{"compound": "KCu4Se3", "space_group": "P4/mmm", "method": "GGA-PBEsol", "theoretical density [g cm⁻³]": 5.851, "average nearest-neighbor distance [Å]": 2.538, "unit cell dimension a [Å]": 3.932, "unit cell dimension c [Å]": 9.734, "Se-site bond distance averaged over the first neighbor shell [Å]": 2.460, "experimental value": "a = 4.019, c = 9.72 Å"}
{"compound": "Au2Nb3S6Te", "space_group": "P-62m", "method": "WC", "electronic density of states near the Fermi level (within about 0.4 eV) [states/eV per atom]": 0.377}
{"compound": "fcc copper", "method": "DFT-LDA", "C44 [GPa]": 121.0, "Poisson's ratio (Hill)": 0.355, "aggregate compressional wave velocity VP [km s⁻¹]": 5.474, "polycrystalline shear wave velocity [km s⁻¹]": 2.592, "Debye temperature from elastic constants [K]": 393.1, "experimental value": "C44 75.7 GPa (single crystal, 298 K), Poisson's ratio 0.343 (rolled), longitudinal speed of sound 4700 m/s (typical value), transverse speed of sound 2.27 km/s (298 K), Debye temperature 340 K (approximate value)"}
{"compound": "ordered Cd0.2Hg0.4Zn0.4S", "space_group": "Imm2", "method": "Stillinger-Weber (force field)", "average volume per atom [Å³/atom]": 22.9}
{"compound": "TiPtSi2", "space_group": "Pmn21", "system": "on the lattice of HfPtSi2", "method": "rVV10", "electronic density of states near the Fermi level (within about 0.2 eV) [states/eV per atom]": 0.489}
{"compound": "ordered HgS0.25Se0.75", "space_group": "P3m1", "system": "+2.4% biaxial strain in the (0001) plane, other dimensions held", "method": "r²SCAN", "average nearest-neighbor distance [Å]": 2.681, "shortest center-to-vertex distance in the Hg coordination polyhedron [Å]": 2.611, "largest Hg–ligand distance in the first coordination shell [Å]": 2.729}
{"compound": "MgNiO2", "space_group": "R-3m", "method": "HSE03", "maximum local spin moment [μB]": 1.701}
{"compound": "Cs2Mg3N2Se", "space_group": "P6/mmm", "method": "MACE-MPA-0 (machine-learned potential)", "lowest q = 0 optical phonon frequency ν_opt (minus sign if imaginary) [cm-1]": -174.5}
{"compound": "MoSnSi", "space_group": "P3212", "system": "-3% biaxial strain in the (0001) plane", "method": "r²SCAN+D3(BJ)", "lowest q = 0 optical phonon frequency ν_opt (minus sign if imaginary) [cm-1]": 106.1}
{"compound": "YLuO3", "space_group": "Pm-3m", "method": "GGA-PBE", "theoretical density [g cm⁻³]": 7.092, "average nearest-neighbor distance [Å]": 2.263, "unit cell dimension a [Å]": 4.180, "mean bond length between the Lu site and its 6 nearest neighbours [Å]": 2.090}
{"compound": "Ba2ZrSnO6", "space_group": "P4/mmm", "system": "P4/mmm order with 67% unlike pairs", "method": "GGA-PBE", "theoretical density [g cm⁻³]": 6.519, "average nearest-neighbor distance [Å]": 2.268}
{"compound": "sodium tetrahydroxoborate", "space_group": "P21/c", "system": "at 2 GPa", "method": "PBE+D3(BJ)", "computed bandgap [eV]": 5.35}